DFT results

- Fe2AlB2 MAB phase: r2SCAN density 5.89 g/cm³, energy above competing phases 7 meV/atom, cohesive energy 5.37 eV/atom, states at Fermi level 0.13 per eV per atom
- intermetallic La3Y3IrGa2 (space group P-62m): PBEsol density 7.02 g/cm³, energy above competing phases 51 meV/atom, states at Fermi level 0.60 per eV per atom
- Pb2TeO5 (space group C2/c): r2SCAN+rVV10 density 8.72 g/cm³, energy above competing phases 9 meV/atom, cohesive energy 4.18 eV/atom [expt.: density = 8.806 g/cm³ (ottoite, calculated from X-ray cell)]
- PdTlSi (space group P213): r2SCAN density 8.87 g/cm³, energy above competing phases 283 meV/atom, cohesive energy 3.67 eV/atom, states at Fermi level 0.40 per eV per atom
- Ti2FeCo3GaGe (space group P3m1): r2SCAN density 7.35 g/cm³, energy above competing phases 225 meV/atom, cohesive energy 4.63 eV/atom, states at Fermi level 0.56 per eV per atom
- NiPt3Zn4 (space group P2/m): r2SCAN density 13.81 g/cm³, energy above competing phases 20 meV/atom, cohesive energy 3.97 eV/atom, states at Fermi level 0.23 per eV per atom
- lithium magnesium rhodium fluoride LiMg4RhF12 (space group I4_1md): r2SCAN density 3.65 g/cm³, energy above competing phases 36 meV/atom, cohesive energy 4.64 eV/atom
- Ir3Cu (space group P63/mmc), no spin: r2SCAN density 19.39 g/cm³, cohesive energy 6.08 eV/atom, states at Fermi level 1.481 per eV per atom
- yttrium manganese silicide YMnSi (space group P4/nmm): r2SCAN density 4.92 g/cm³, energy above competing phases -16 meV/atom, cohesive energy 4.68 eV/atom, states at Fermi level 0.37 per eV per atom
- Pb8Tc2O11 (space group P4/nnc): r2SCAN density 7.84 g/cm³, energy above competing phases 186 meV/atom, cohesive energy 4.29 eV/atom
- Mn6VSi11O30 (space group P1): r2SCAN+U density 4.12 g/cm³, energy above competing phases 96 meV/atom
- CrOCl (space group Pmmn): r2SCAN density 3.47 g/cm³, energy above competing phases 19 meV/atom, cohesive energy 4.56 eV/atom [expt.: density = 3.5 g/cm³]
- iron telluride FeTe (space group Cmme): r2SCAN density 5.70 g/cm³, energy above competing phases -86 meV/atom, cohesive energy 3.60 eV/atom [expt.: FeTe (P4/nmm): density = 6.8 g/cm³, cohesive energy = 650 kJ/mol (heats of formation)]
- Rb2Ba3Si4Te4O24 (space group R-3): r2SCAN+rVV10 density 5.10 g/cm³, energy above competing phases 41 meV/atom, cohesive energy 5.10 eV/atom
- Ag2ZnSnTe3S (space group Cm): r2SCAN+rVV10 density 5.82 g/cm³, energy above competing phases 100 meV/atom, cohesive energy 3.02 eV/atom, states at Fermi level 0.01 per eV per atom
- aluminum germanide AlGe8 (space group C2/m): r2SCAN density 4.93 g/cm³, energy above competing phases 37 meV/atom, cohesive energy 3.81 eV/atom, states at Fermi level 0.03 per eV per atom